crystal  symmetry  method  ε_inf  frequency of the softest optical mode at the Brillouin-zone center [cm-1]  highest zone-centre vibrational frequency including the LO shift [cm-1]  mean polar phonon frequency [cm-1]
Al5Sb3Te3  Pmm2  r2SCAN  8.43  37  363  116